Calculated properties

Task: estimate the hybrid DFT (HSE06) result for Ti on Hf's site next to interstitial N in monoclinic HfO2 in P21/c (charge +2, spin 1/2, about C1 symmetry, nucleus: Ti with 7 O at 1.88 to 2.22 Å and 1 N at 2.59 Å, part of the defect, 2.59 Å from the atom with the most spin) (remark: transition-metal guests' couplings missed their lab check).
Answer: isotropic hyperfine parameter a for ⁴⁷Ti -2.54 MHz and dipolar hyperfine constant T for ⁴⁷Ti (A∥ = a_iso + 2T) -0.37 MHz